Calculated properties

## Rb2Sn3Te5 [C2/m]
r²SCAN results
Debye temperature (elastic): 126.9 K

## LiZnInSe3 [Cm]
PBEsol results
Debye temperature (elastic): 215.4 K

## CoNiPd2 [P-6m2]
r²SCAN results
Debye temperature (elastic): 355.6 K

## Hf2C [P-3m1]
PBEsol results
Debye temperature (elastic): 308.4 K

## K4Na2SbBi [P-6m2]
r²SCAN results
Debye temperature (elastic): 183.6 K

## Hf2MoIn [P4/mmm]
r²SCAN results
Debye temperature (elastic): 278.0 K

## Ba2Cu2Cr2TeS5 [Pm]
PBEsol results
Debye temperature (elastic): 298.5 K

## LaAuAl [C2/m]
PBEsol results
Debye temperature (elastic): 180.8 K

## BaSrTl4O4 [P2/m]
rVV10 results
Debye temperature (elastic): 174.8 K

## Cu8GaGe2 [Immm]
r²SCAN results
Debye temperature (elastic): 314.4 K

## SnTe [P6_3/mmc], with the lattice vectors of PbTe
PBEsol results
Debye temperature (elastic): 178.2 K
measured: unstrained SnTe (cubic NaCl, Fm-3m): Debye temperature = 175 K (calorimetric, 3-D Debye fit to heat capacity, 50 K to room temperature)

## AlPS2Se2 [P1]
PBEsol results
Debye temperature (elastic): 243.6 K

## K2InH5 [P4/mmm]
r²SCAN results
Debye temperature (elastic): 273.6 K

## ZrIr2Pt [P4/mmm]
r²SCAN results
Debye temperature (elastic): 398.8 K

## HfNF [R-3m]
HSE06 results
Debye temperature (elastic): 376.4 K

## AlB2-type WB2
PBEsol results
Debye temperature (elastic): 569.8 K